Computed values

According to r2SCAN on HSE06 geometries, a complex of N incorporated on the O sublattice and S incorporated on the O sublattice in monoclinic hafnium oxide (charge 0, spin 1/2, on the O site with 4 Hf at a mean 2.20 Å and the O site with 3 Hf at a mean 2.08 Å, about C1 symmetry, nucleus: Hf with 6 O at 2.04 to 2.27 Å and 1 S at 2.43 Å, 4.15 Å from the atom with the most spin) (remark: this charge is never the stable one; the isotropic part lacks core polarization) has an isotropic component of the ¹⁷⁷Hf hyperfine tensor of 13.6 MHz and a ¹⁷⁷Hf dipolar HFC A_dip (A∥ = A_iso + 2A_dip) of 1.62 MHz.